Simulation summary

Q: What does PBEsol on HSE06 geometries give for iron at the silicon position (Fe_Si) in β-silicon carbide (3C polytype, charge 0, spin 2, about C3v symmetry, nucleus: C with 3 Si at 1.86 to 1.89 Å and 1 Fe at 1.97 Å, 1.97 Å from the atom with the most spin, mean of 3 alike) (remark: may be spin-contaminated)?
A: The isotropic ¹³C hyperfine coupling constant is 0.75 MHz, the ¹³C anisotropic hyperfine parameter b (A∥ = a + 2b) is 2.95 MHz and the N↑ − N↓ in the atom's Voronoi cell is 0.145 electrons.